Simulation summary

tetragonal SrPb4Se5 (I4/m, tetragonal), temperature: 600, bands: hse06, doping: 19 / Boltzmann transport at a constant relaxation time (r²SCAN's bands fitted to HSE06's, with spin-orbit coupling) / S (ne = 10¹⁹ cm⁻³, T = 600 K, constant τ): -352 μV K⁻¹ / transport effective mass at an electron density of 10¹⁹ cm⁻³ and 600 K: 0.26 m_0 / n-type complexity factor Nv*K* at 600 K and n = 10¹⁹ cm⁻³: 5.1 / peak thermoelectric power factor (PF) for electrons at 600 K with a constant relaxation time of 10 fs: 28.6 μW/(cm K²) / maximum n-type power factor along the best axis at 600 K (τ = 10 fs): 45.7 μW/(cm K²) / n-type power factor anisotropy at 600 K (best-axis peak over worst-axis value at the same doping): 2.3
rock-salt lanthanum mononitride (Fm-3m, cubic), temperature: 600, bands: hse06, doping: 19 / Boltzmann transport at a constant relaxation time (r²SCAN's bands fitted to HSE06's, with spin-orbit coupling) / S (ne = 10¹⁹ cm⁻³, T = 600 K, constant τ): -344 μV K⁻¹ / transport effective mass at an electron density of 10¹⁹ cm⁻³ and 600 K: 0.29 m_0 / n-type complexity factor Nv*K* at 600 K and n = 10¹⁹ cm⁻³: 4.0 / peak thermoelectric power factor (PF) for electrons at 600 K with a constant relaxation time of 10 fs: 25.2 μW/(cm K²) / maximum n-type power factor along the best axis at 600 K (τ = 10 fs): 25.2 μW/(cm K²) / n-type power factor anisotropy at 600 K (best-axis peak over worst-axis value at the same doping): 1.0
tetragonal ZnSb2 (P41212, tetragonal), temperature: 600, bands: hse06, doping: 19 / Boltzmann transport at a constant relaxation time (r²SCAN's bands fitted to HSE06's, with spin-orbit coupling) / S (ne = 10¹⁹ cm⁻³, T = 600 K, constant τ): -451 μV K⁻¹ / transport effective mass at an electron density of 10¹⁹ cm⁻³ and 600 K: 0.65 m_0 / n-type complexity factor Nv*K* at 600 K and n = 10¹⁹ cm⁻³: 4.1 / peak thermoelectric power factor (PF) for electrons at 600 K with a constant relaxation time of 10 fs: 33.3 μW/(cm K²) / maximum n-type power factor along the best axis at 600 K (τ = 10 fs): 44.5 μW/(cm K²) / n-type power factor anisotropy at 600 K (best-axis peak over worst-axis value at the same doping): 4.0
Ag3Cu8AuO6 (C2/m), temperature: 600, bands: hse06, doping: 19 / Boltzmann transport at a constant relaxation time (r²SCAN's bands fitted to HSE06's, with spin-orbit coupling) / S (ne = 10¹⁹ cm⁻³, T = 600 K, constant τ): -417 μV K⁻¹ / transport effective mass at an electron density of 10¹⁹ cm⁻³ and 600 K: 1.06 m_0 / n-type complexity factor Nv*K* at 600 K and n = 10¹⁹ cm⁻³: 1.3 / peak thermoelectric power factor (PF) for electrons at 600 K with a constant relaxation time of 10 fs: 14.2 μW/(cm K²) / maximum n-type power factor along the best axis at 600 K (τ = 10 fs): 21.6 μW/(cm K²) / n-type power factor anisotropy at 600 K (best-axis peak over worst-axis value at the same doping): 2.1
tetragonal AgAlSi2As4 (I-4, tetragonal), temperature: 600, bands: hse06, doping: 19 / Boltzmann transport at a constant relaxation time (r²SCAN's bands fitted to HSE06's, with spin-orbit coupling) / S (ne = 10¹⁹ cm⁻³, T = 600 K, constant τ): -293 μV K⁻¹ / transport effective mass at an electron density of 10¹⁹ cm⁻³ and 600 K: 0.23 m_0 / n-type complexity factor Nv*K* at 600 K and n = 10¹⁹ cm⁻³: 3.0 / peak thermoelectric power factor (PF) for electrons at 600 K with a constant relaxation time of 10 fs: 51.3 μW/(cm K²) / maximum n-type power factor along the best axis at 600 K (τ = 10 fs): 61.2 μW/(cm K²) / n-type power factor anisotropy at 600 K (best-axis peak over worst-axis value at the same doping): 1.8